[B2GP-PLYP-D3(BJ)//ωB97X-D3(BJ)] electron-impact ion-pair formation from gas-phase GeBrI3 giving GeI3⁺ and Br⁻ (remark: not checked against measurements): thermochemical threshold energy at 0 K = 7.22 eV
[r2SCAN on HSE06 geometries] IGZO (InGaZnO4) (space group No. 10), (Al_Ga–N_O) defect complex, Ga and Zn ordered in rows, charge +2, spin 1/2, on the O site with 2 Ga and 2 Zn at a mean 1.99 Å, about Cs symmetry, nucleus: O with 2 Ga at 1.87 to 2.17 Å and 2 Zn at 1.97 to 2.00 Å, 3.29 Å from the atom with the most spin, mean of 2 alike: quadrupole coupling eQVzz/h of ¹⁷O = -2.44 MHz, net spin on the atom (in its Voronoi cell) = 0.015 electrons
[r2SCAN with HSE06 band edges] Al7BN8 (space group Cm), Zr on B's site, an ordered alloy (remark: less sure for a partly filled d or f shell; the host's gap may be too narrow; this method missed its lab check): transition level above valence band (+1/0) = 4.24 eV, transition level below conduction band (+1/0) = 0.84 eV
[optB88-vdW//rev-vdW-DF2] elementary step Ti(NH3)F* → Ti(NH3)* + F* at the N/Ti-terminated (100) surface of TiN (remark: the same calculation in rev-vdW-DF2 missed its lab check; the top lies below the separated reactants or products): activation barrier from the adsorbed reactant = 0.78 eV
[HSE06] zinc oxide (ZnO), Pt_Zn, charge +2, spin 1, about C3v symmetry, nucleus: Zn with 4 O at 1.92 to 2.07 Å, 3.04 Å from the atom with the most spin, mean of 3 alike (remark: the ground state is unsure; the isotropic part lacks core polarization): principal ⁶⁷Zn hyperfine value (smallest in size) = -2.30 MHz, principal ⁶⁷Zn hyperfine value (middle in size) = -2.47 MHz, principal ⁶⁷Zn hyperfine value (largest in size) = -2.56 MHz
[PBE0-D3(BJ)/SMD//B3LYP-D4 with 12 explicit outer waters] H⁺ dissociation from C3H8NO2⁺ (the conjugate acid of C3H7NO2) in aqueous medium, ligand, in any protonation state: β-alaninate (remark: the method's mean absolute error on like measurements is 1.6 log units): pKa at 25 °C = 1.0
[PBE0-D4//rev-vdW-DF2] solid In(py)Br3, molecular lattice, primitive orthorhombic, sp. gr. Pbca, Z = 8 (remark: the same calculation in rev-vdW-DF2 missed its lab check on differences between like compounds; melting and decomposition are ignored; this method overstates metal-organics' vapor pressures, on average over tenfold; the crystal's structure is less sure, from a coarse mesh; a very soft mode may overstate the entropy and pressure): log10 of the vapor pressure in Pa (25 °C) = -4.6, log10 of the vapor pressure in Pa (100 °C) = -0.6, log10 of the vapor pressure in Pa (150 °C) = 1.3, log10 of the vapor pressure in Pa (200 °C) = 2.8, sublimation temperature at a vapor pressure of 1 Torr = 449 K
[ωB97M-V/SMD//B3LYP-D4] HF-facilitated water attack on cluster-modeled SiO2 (Si(OSiH3)2F-OSiH3) with Si-O bond rupture in an aqueous medium, associative attack at 1 molar etchant, with 3 more water molecules included explicitly (remark: this method missed its lab check): electronic energy of the reactant complex relative to the separated reactants = -37.5 kJ/mol, electronic energy of the first transition state relative to the separated reactants (Si-O forms) = -18.8 kJ/mol, electronic energy of the intermediate relative to the separated reactants (adduct) = -30.2 kJ/mol, electronic energy of the second transition state relative to the separated reactants (Si-O breaks and 3 H transfers) = 2.5 kJ/mol, electronic energy of the product complex relative to the separated reactants = -28.4 kJ/mol
[B2GP-PLYP-D3(BJ)//ωB97X-D3(BJ)] gas-phase dissociative electron attachment e⁻ + SbH2Me → SbHMe⁻ + H (remark: not checked against measurements): thermochemical threshold energy at 0 K = 1.71 eV
[PBE0-D3(BJ)//ωB97X-D3(BJ)] the gas-phase ion-pair formation e⁻ + Sn(OH)2 → Sn(OH)⁺ + OH⁻ + e⁻ (remark: not checked against measurements): thermochemical threshold energy at 0 K = 9.15 eV
[ωB97M-V//ωB97X-D3(BJ)] gaseous NiMe2, name: dimethylnickel: Ni 3d share of the extra electron's orbital in the relaxed anion = 67 %, Ni 4s share of the extra electron's orbital in the relaxed anion = 28 %, root-mean-square radius of the extra electron's orbital in the relaxed anion = 1.3 Å
[harmonic transition-state theory on r2SCAN+rVV10//rev-vdW-DF2] the reaction Mo(C6H6)2* → Mo(C6H6)* + C6H6* on Mo(110) precovered with 4.6 NH per nm², 1.75 nm² cell (remark: the same calculation in rev-vdW-DF2 missed its lab check on clean surfaces' barriers; the saddle is mainly another motion than the bond's breaking; may be too fast, as any rise to the separated fragments isn't counted): log10 of the forward rate constant in s⁻¹ (200 °C) = 0.3, log10 of the forward rate constant in s⁻¹ (300 °C) = 2.5, log10 of the forward rate constant in s⁻¹ (400 °C) = 4.0
[DD-RSH-CAM] BN (space group F-43m), Ru on B's site: distance from the Ru atom to its nearest neighbour, N (charge -1) = 1.87 Å, displacement of the Ru atom from the lattice site (charge -1) = 0.05 Å, distance from the Ru atom to its nearest neighbour, N (charge -2) = 1.91 Å, displacement of the Ru atom from the lattice site (charge -2) = 0.01 Å
[HSE06] α-quartz SiO2 (space group P3221), N on O's site, charge +1, spin 1, about C1 symmetry, nucleus: O with 2 Si at 1.59 to 1.64 Å, 2.6 Å from the atom with the most spin (remark: HSE06, which gave the structure, may spread the hole too far): net p spin on the atom (in its PAW sphere) = 0.057 electrons
[r2SCAN+rVV10//rev-vdW-DF2] dissociation of adsorbed NH3 into adsorbed NH2 and H on Ir(111) at an EtCp precoverage of 1.9 nm⁻², slab area 1.61 × 10⁻¹⁴ cm² per cell (remark: the same calculation in rev-vdW-DF2 missed its lab check on clean surfaces' barriers; any barrier to entering the layer is left out): energy of the transition state relative to the gas-phase reactant = 0.18 eV
[LC-ωPBE-D3(BJ)/SMD//B3LYP-D4] aqueous silicon–hydrogen bond oxidation in the SiH(SiH3)2–H cluster model of Si with H2O2 as the oxidizer, 3 extra explicit H2O, [etchant] = 1 M, one-step oxidation, not the lowest path found (remark: this method missed its lab check; a closed shell was kept, though an open one is lower): Gibbs energy barrier at 25 °C (largest rise from the reactants or any minimum reached first) = 207.7 kJ/mol